| formula | system | functional | remark | ΔEb for electron capture, q = 0 (classical, from potential energy curves along the configuration coordinate) [eV] |
|---|---|---|---|---|
| low quartz (silicon(IV) oxide) | phosphorus-on-silicon substitution adjacent to an oxygen self-interstitial, total magnetization (μB): 1 for q = 0, 0 for q = -1, metastable minimum for q = 0 | r2SCAN | one vibration describes it poorly; such barriers missed their lab check, and real ones can be far lower | 1.38 |